crystal, space group, method, electron effective mass m* [m_e]
KTlAgF₆, "C2, monoclinic", DFT (r2SCAN), 31.00
C₁₀H₁₆N₈O₃, "I4₁, tetragonal", r²SCAN+rVV10, 22.00
MgAl₄VO₈, "R3m, rhombohedral", r²SCAN+U, 0.41
Mg2CoH5, I4mm, DFT (r2SCAN), 0.63
Pa2PuO7, R-3m, DFT (r2SCAN), 7.00
La₃MgGaSe₇, "P6₃, hexagonal", r²SCAN+rVV10, 1.40
TlGaO₂, "Ima2, orthorhombic", DFT (r2SCAN), 0.53
Pb₂HgNpO₆, "R3, rhombohedral", DFT (r2SCAN), 1.40
KNaMgH₄, "Cmcm, orthorhombic", DFT (r2SCAN), 0.58
Na₃GeTe₃, "P2₁/c, monoclinic", r²SCAN+rVV10, 0.59
Pb₆O₄(BO₃)(NO₃), "Pmmn, orthorhombic", r²SCAN+rVV10, 1.70
ZrMo₂O₈, "P-3m1, trigonal", r²SCAN+rVV10, 0.99
TaHTe₂, "R3m, rhombohedral", r²SCAN+rVV10, 0.47
C12H18N8O6, P-1, r²SCAN+rVV10, 7.70
Sr2EuCu2GaO7, Ima2, DFT (r2SCAN), 22.00
KAg₂PSe₃S, "Cm, monoclinic", r²SCAN+rVV10, 0.21
Rb₃AuSn₄, "Pmmn, orthorhombic", DFT (r2SCAN), 0.47
KPbYBr6, P-31c, r²SCAN+rVV10, 7.10
Ba₂Mg₂As₂O, "C2/m, monoclinic", DFT (r2SCAN), 0.39
Zr₂RhIrBi₂, "Pm, monoclinic", DFT (r2SCAN), 0.28
Na₂LiIrCl₆, "R3, rhombohedral", DFT (r2SCAN), 8.30
FrBiO₃, "R-3, rhombohedral", DFT (r2SCAN), 0.46
Na2Li2ZnTeO6, C2, DFT (r2SCAN), 0.47
Li₂RuO₃, "C2/c, monoclinic", DFT (r2SCAN), 1.90
NaEuAlH6, F-43m, DFT (r2SCAN), 0.52
C₂H₇N₇O₃, "Fdd2, orthorhombic", r²SCAN+rVV10, 5.70
BiInO3, Pcca, DFT (r2SCAN), 0.34
NaHfO(PO4), C2/c, DFT (r2SCAN), 1.30
Rb2HgO2, I4/mmm, DFT (r2SCAN), 1.10
MgHgSe₂, "C2/m, monoclinic", r²SCAN+rVV10, 0.40
Sr2CuO2F, R-3m, DFT (r2SCAN), 0.87
C₅H₆CdCl₃N₃O₂, "C2/c, monoclinic", r²SCAN+rVV10, 8.10